Calculated properties

Measurements on SiO2 (low quartz (α-quartz), P3121) find a formation enthalpy of -910.9 kJ/mol (298 K). When SiO2 (silica) (space group Ibam, No. 72) is calculated with DFT-r2SCAN, the energy of formation is -3.0 eV per atom. When RbScC2O6 (space group R-3, No. 148) is calculated with optB86b-vdW, the energy of formation is -2.3 eV per atom. When InGaBi2 (space group P3m1) is calculated with DFT-PBEsol, the energy of formation is 0.1 eV per atom. We ran TM on HfMoVN3 (space group Imm2, No. 44) and found that its energy of formation is -1.1 eV per atom. We ran SOGGA11 on SrMg2AuGa (space group I4mm) and found that its energy of formation is -0.5 eV per atom. We ran DFT-HSE06 on Ba3La (space group Fm-3m) and found that its energy of formation is 0.2 eV per atom. When TaW2MoP4 (space group C2, No. 5) is calculated with SevenNet-0 (machine-learned potential), the energy of formation is -0.6 eV per atom. When tetragonal dichromium boride is calculated with DFT-r2SCAN, the energy of formation is -0.2 eV per atom.